At the DFT (LDA) level, CoCu₂IrS₄ in Pm (remark: doubtful: it includes the strain energy of another functional's geometry) shows an energy of mixing from CuIrS2 and CuCoS2 in the P21/m structure of 14.56 meV/atom.